First-principles data

compound  space group  system  theory  remark  result
Ta₂Cu  Fmmm, no. 69  -  DFT-HSE06  without LO-TO splitting  highest optical phonon frequency at Γ 198 cm-1
NaIrS₂  R-3m, no. 166  -  DFT-HSE06  -  CBM effective mass 0.37 m_e
NiPd₃Si₈  Pm-3m, no. 221  -  r2SCAN+rVV10  doubtful: it includes the strain energy of another functional's geometry  ΔH_mix relative to NiSi₂ (Fm-3m) and PdSi₂ (Fm-3m) 9.826 meV atom⁻¹
Sc₂SeTe  R3m, no. 160  -  DFT-HSE06  -  computed bandgap energy 0.00 eV
Sc3Zr  Pm-3m  -  WC  -  computed bandgap energy 0.00 eV
Sr₂Sc₂Si₂PN₅  P1, no. 1  -  DFT-PBEsol  doubtful  CBM effective mass 2.01 m_e
Ag₂SnCdCl₆  R3, no. 146  -  MACE-MPA-0 (machine-learned potential)  -  volume per atom 26.7 Å^3/atom
Ba2AuBi  Fm-3m  -  PET-OMAD-S (machine-learned potential)  -  longitudinal wave velocity of the polycrystalline aggregate 2.535 km s⁻¹; polycrystalline transverse sound velocity 1.351 km s⁻¹; Debye temperature derived from elastic moduli 137.7 K
V₂PtSi₂  Immm, no. 71  -  DFT-PBEsol  -  density of states within about 0.2 eV of the Fermi energy 0.712 states/eV per atom; Hill-averaged shear modulus G_H 69.30 GPa; Hill Young's modulus E_H 186.9 GPa; polycrystalline Poisson's ratio ν (Hill average) 0.348; longitudinal wave velocity of the polycrystalline aggregate 5.870 km s⁻¹; polycrystalline transverse sound velocity 2.833 km s⁻¹
Cd₄HgSeTe₄  Imm2, no. 44  -  DFT-PBEsol  -  formation energy from the elements -0.35 eV atom⁻¹
Cu₂Al₃  P-3m1, no. 164  under +2.4% shear between [11-20] and [0001]  DFT-PBEsol  -  lowest q = 0 optical phonon frequency ν_opt (minus sign if imaginary) 126.1 cm-1
Cd₂Hg₂ZnSe₅  R3m, no. 160  -  BEEF-vdW  without LO-TO splitting  highest optical phonon frequency at Γ 204 cm-1
orthorhombic barium indium oxide  -  +1% (001) biaxial strain  DFT-PBEsol  -  energy relative to the unstrained structure 1.865 meV atom⁻¹; average in-plane normal stress (+ tensile, − compressive) 1.758 GPa
WSeCl₄  P-1, no. 2  -  HSE06+D3(BJ)  doubtful  hole conductivity effective mass (directional harmonic mean) 1.884 m_e
Ti₆Zn₂C  P4/mmm, no. 123  -  DFT-HSE06  -  lowest q = 0 optical phonon frequency ν_opt (minus sign if imaginary) 137.5 cm-1
ScGaN₂  P1, no. 1  -  DFT-PBEsol  -  ε_s 12.2